First-principles data

formula  system  method  remark  result
atomic N adsorbed on Al/Cu-terminated η2-CuAl(001) (axes b < c < a)  -  rev-vdW-DF2  -  minimum adsorbate–surface N–Al distance 1.81 Å; minimum adsorbate–surface N–Cu distance 2.15 Å
N$_{2}$ surface species on a Ni$_{2}$Al$_{3}$(10$\bar{1}$1) slab with aluminum termination  -  rev-vdW-DF2  -  minimum adsorbate–surface N–Al distance 1.85 Å; N–N bond length in the adsorbate 1.41 Å
atomic N adsorbed on Al-terminated Al$_{3}$Ti(110) precovered with 10.7 N per nm²  1.4 nm² cell  rev-vdW-DF2  the surface itself rearranges  minimum adsorbate–surface N–Al distance 1.93 Å; minimum adsorbate–surface N–Ti distance 1.95 Å